DFT results

evGW0@r2SCAN run on Rb₂AgAsF₆ [Fm3̄m, cubic] finished: calculated smallest direct gap = 5.758 eV
QSGW run on Li₂H₆PtO₆ [P3̄, trigonal], under biaxial strain of -2.25% in the (0001) plane finished: calculated smallest direct gap = 6.578 eV
DD-r2SCANH run on MgMoN2 [P63/mmc], +2% uniaxial strain along [0001] finished: calculated smallest direct gap = 2.344 eV
HISS+SOC run on InAl₂BAs₄ [Amm2, orthorhombic], constrained to the InAl₂BP₄ lattice finished: calculated smallest direct gap = 0.943 eV
HISS run on CdHg3Te4 [R3m], at 0.5 GPa finished: calculated smallest direct gap = 0.581 eV
r2SCAN+D3(BJ) run on GaTaO₄ [F4̄3m, cubic], constrained to the GaVO₄ lattice finished: calculated smallest direct gap = 5.631 eV
DFT-LDA run on CaIn₂Te₄ [I4/m, tetragonal] finished: calculated smallest direct gap = 1.380 eV
HSE06 hybrid DFT run on Pb₃HgS₂Te₂ [P3m1, trigonal], constrained to the Cd₃HgS₂Te₂ lattice finished: calculated smallest direct gap = 0.821 eV
MN12-SX run on Cd4SSe2Te [P-4m2] finished: calculated smallest direct gap = 1.290 eV
HSE06 hybrid DFT run on LiAgIn₂Se₃Te [P1, triclinic] finished: calculated smallest direct gap = 1.694 eV
HSE06 hybrid DFT run on Si7C [Pmm2], on the lattice of Ge7C finished: calculated smallest direct gap = 0.420 eV
DFT-LDA run on ordered AlP₀.₅Sb₀.₅ [R3m, rhombohedral] (remark: doubtful: the result may owe much to the strain of another method's geometry) finished: calculated smallest direct gap = 0.305 eV